Simulation summary

With r2SCAN meta-GGA, we obtain for the 2p core orbital of scandium in Cu2ScSi2 (I4/mmm) (reference: scandium, in space group 194) a binding energy relative to the Fermi level of 399.01 eV, a core-level shift of 0.71 eV, a core-level shift in the initial-state approximation of 0.56 eV and a core-hole screening contribution to the binding energy shift of 0.15 eV.
With r2SCAN meta-GGA, we obtain for the 1s core orbital of boron in BCo (Pnma) (reference: ZrB2, in space group 191) a binding energy relative to the Fermi level of 188.32 eV, a core-level shift of 0.42 eV, a core-level shift in the initial-state approximation of 0.48 eV and a core-hole screening contribution to the binding energy shift of -0.05 eV.
With r2SCAN meta-GGA, we obtain for the 2p core orbital of titanium in BTi (Pnma) (reference: titanium, in space group 194) a binding energy relative to the Fermi level of 453.42 eV, a core-level shift of -0.38 eV, a core-level shift in the initial-state approximation of -0.61 eV and a core-hole screening contribution to the binding energy shift of 0.23 eV.
With r2SCAN meta-GGA, we obtain for the 3d core orbital of silver in Ag2BaSn (R-3m) (reference: silver, in space group 225) a binding energy relative to the Fermi level of 368.87 eV, a core-level shift of 0.57 eV, a core-level shift in the initial-state approximation of 0.50 eV and a core-hole screening contribution to the binding energy shift of 0.07 eV.
With r2SCAN meta-GGA, we obtain for the 3d core orbital of yttrium in IrSiY (Pnma) (reference: yttrium, in space group 194) a binding energy relative to the Fermi level of 155.54 eV, a core-level shift of -0.26 eV, a core-level shift in the initial-state approximation of -0.76 eV and a core-hole screening contribution to the binding energy shift of 0.51 eV.
Calculations on the 1s core orbital of oxygen in F2OSb2Sr2Ti2 (I4/mmm) (reference: IrO2, in space group 136) with r2SCAN meta-GGA yield a binding energy relative to the Fermi level of 530.76 eV, a core-level shift of 0.76 eV, a core-level shift in the initial-state approximation of 0.27 eV and a core-hole screening contribution to the binding energy shift of 0.49 eV.
With HSE06 hybrid DFT, we obtain for the 1s core orbital of boron in rhombohedral B13C2 a binding energy relative to the Fermi level of 185.93 eV.
Calculations on the 3d core orbital of selenium in nevskite (BiSe) (P-3m1) (reference: 2H-NbSe2, in space group 194) with r2SCAN meta-GGA yield a binding energy relative to the Fermi level of 54.00 eV, a core-level shift of 0.90 eV, a core-level shift in the initial-state approximation of 0.92 eV and a core-hole screening contribution to the binding energy shift of -0.02 eV.
Calculations on the 4f core orbital of platinum in moncheite (PtTe2) (reference: platinum, in space group 225) with r2SCAN meta-GGA yield a binding energy relative to the Fermi level of 72.43 eV, a core-level shift of 1.36 eV, a core-level shift in the initial-state approximation of 0.89 eV and a core-hole screening contribution to the binding energy shift of 0.48 eV.
Calculations on the B 1s core level of tetragonal Fe2B (I4/mcm) (reference: ZrB2, in space group 191) with r2SCAN meta-GGA yield a binding energy relative to the Fermi level of 188.04 eV, a core-level shift of 0.14 eV, a core-level shift in the initial-state approximation of 0.45 eV and a core-hole screening contribution to the binding energy shift of -0.31 eV.
Calculations on the Pd 3d core level of Hf2Pd (I4/mmm) (reference: palladium, in space group 225) with r2SCAN meta-GGA yield a binding energy relative to the Fermi level of 336.81 eV, a core-level shift of 1.73 eV, a core-level shift in the initial-state approximation of 1.26 eV and a core-hole screening contribution to the binding energy shift of 0.47 eV.
Calculations on the Zr 3d5/2 core level of Zr2Fe (I4/mcm) with HSE06 hybrid DFT yield a binding energy relative to the Fermi level of 177.32 eV.
With r2SCAN meta-GGA, we obtain for the 4f core orbital of hafnium in GeHf3 (P4_2/n) (reference: hafnium, in space group 194) a binding energy relative to the Fermi level of 13.94 eV, a core-level shift of -0.26 eV, a core-level shift in the initial-state approximation of -0.26 eV and a core-hole screening contribution to the binding energy shift of 0.01 eV.
With r2SCAN meta-GGA, we obtain for the 3d core orbital of ruthenium in O8RuTi3 (Immm) (reference: ruthenium, in space group 194) a binding energy relative to the Fermi level of 280.69 eV, a core-level shift of 0.69 eV, a core-level shift in the initial-state approximation of 1.31 eV and a core-hole screening contribution to the binding energy shift of -0.62 eV.
Calculations on the 2p core orbital of titanium in L12 Pt3Ti (Pm-3m) (reference: titanium, in space group 194) with r2SCAN meta-GGA yield a binding energy relative to the Fermi level of 455.31 eV, a core-level shift of 1.51 eV, a core-level shift in the initial-state approximation of 1.77 eV and a core-hole screening contribution to the binding energy shift of -0.25 eV.
With r2SCAN meta-GGA, we obtain for the 3d core orbital of palladium in CoO2Pd delafossite (reference: palladium, in space group 225) a binding energy relative to the Fermi level of 335.95 eV, a core-level shift of 0.87 eV, a core-level shift in the initial-state approximation of 0.61 eV and a core-hole screening contribution to the binding energy shift of 0.26 eV.
Calculations on the 3d5/2 core orbital of lanthanum in LaPt (Cmcm) with HSE06 hybrid DFT yield a binding energy relative to the Fermi level of 826.74 eV.
Calculations on the 2p core orbital of sulfur in AsPS2Zr2 (Imm2) (reference: 2H-TaS2, in space group 194) with r2SCAN meta-GGA yield a binding energy relative to the Fermi level of 161.03 eV, a core-level shift of 0.22 eV, a core-level shift in the initial-state approximation of 0.04 eV and a core-hole screening contribution to the binding energy shift of 0.17 eV.
With r2SCAN meta-GGA, we obtain for the 4f core orbital of platinum in HfPtSi (Pnma) (reference: platinum, in space group 225) a binding energy relative to the Fermi level of 72.83 eV, a core-level shift of 1.76 eV, a core-level shift in the initial-state approximation of 0.96 eV and a core-hole screening contribution to the binding energy shift of 0.80 eV.
Calculations on the 2p core orbital of manganese in FeGeMn (P-3m1) (reference: ferromagnetic MnP, in space group 62) with r2SCAN meta-GGA yield a binding energy relative to the Fermi level of 638.73 eV, a core-level shift of 0.03 eV, a core-level shift in the initial-state approximation of -0.22 eV and a core-hole screening contribution to the binding energy shift of 0.25 eV.
With HSE06 hybrid DFT, we obtain for the 1s core orbital of carbon in CNb2 (Pnma) a binding energy relative to the Fermi level of 282.15 eV.
With r2SCAN meta-GGA, we obtain for the 3d core orbital of germanium in Ge10Sc11 (I4/mmm) (reference: germanium, in space group 227) a binding energy relative to the Fermi level of 28.41 eV, a core-level shift of -0.95 eV, a core-level shift in the initial-state approximation of -0.69 eV and a core-hole screening contribution to the binding energy shift of -0.25 eV.
With r2SCAN meta-GGA, we obtain for the Sc 2p core level of ScZnIn2 (P4/mmm) (reference: scandium, in space group 194) a binding energy relative to the Fermi level of 398.58 eV, a core-level shift of 0.28 eV, a core-level shift in the initial-state approximation of 0.26 eV and a core-hole screening contribution to the binding energy shift of 0.02 eV.
With r2SCAN meta-GGA, we obtain for the Se 3d core level of Zr9Se2 (I41/amd) (reference: 2H-NbSe2, in space group 194) a binding energy relative to the Fermi level of 55.17 eV, a core-level shift of 2.07 eV, a core-level shift in the initial-state approximation of 1.82 eV and a core-hole screening contribution to the binding energy shift of 0.25 eV.
With HSE06 hybrid DFT, we obtain for the Ta 4f7/2 core level of TaW3 (Fm-3m) a binding energy relative to the Fermi level of 21.70 eV.
Calculations on the Pt 4f7/2 core level of BaPtSi (P213) with HSE06 hybrid DFT yield a binding energy relative to the Fermi level of 70.83 eV.
With r2SCAN meta-GGA, we obtain for the 1s core orbital of nitrogen in CN7Ta8 (Fm-3m) (reference: TiN, in space group 225) a binding energy relative to the Fermi level of 398.33 eV, a core-level shift of 1.16 eV, a core-level shift in the initial-state approximation of 1.24 eV and a core-hole screening contribution to the binding energy shift of -0.08 eV.
With r2SCAN meta-GGA, we obtain for the 4f core orbital of gold in Au7Ge4La3 (C2/m) (reference: gold, in space group 225) a binding energy relative to the Fermi level of 84.46 eV, a core-level shift of 0.46 eV, a core-level shift in the initial-state approximation of 0.48 eV and a core-hole screening contribution to the binding energy shift of -0.02 eV.
Calculations on the 2p core orbital of vanadium in hexagonal B2V (reference: vanadium, in space group 229) with r2SCAN meta-GGA yield a binding energy relative to the Fermi level of 513.28 eV, a core-level shift of 1.18 eV, a core-level shift in the initial-state approximation of 1.26 eV and a core-hole screening contribution to the binding energy shift of -0.07 eV.
With r2SCAN meta-GGA, we obtain for the Ni 2p core level of Ni20Sn3B6 (Fm-3m) (reference: NiAl, in space group 221) a binding energy relative to the Fermi level of 852.51 eV, a core-level shift of -0.29 eV, a core-level shift in the initial-state approximation of -0.07 eV and a core-hole screening contribution to the binding energy shift of -0.21 eV.
Calculations on the Si 2p core level of GdRh2Si2 (I4/mmm) (reference: silicon, in space group 227) with r2SCAN meta-GGA yield a binding energy relative to the Fermi level of 98.95 eV, a core-level shift of 0.16 eV, a core-level shift in the initial-state approximation of 0.41 eV and a core-hole screening contribution to the binding energy shift of -0.26 eV.
With HSE06 hybrid DFT, we obtain for the 3d5/2 core orbital of niobium in NbO (Pm-3m) a binding energy relative to the Fermi level of 202.48 eV.